When GaIn4P5 (space group No. 160) is calculated with PET-MAD-S 1.6 (machine-learned potential), the V/N is 24.6 Å^3/atom. We ran DFT (LDA) on GeSb2Se4 (space group No. 119) and found that its V/N is 24.9 Å^3/atom.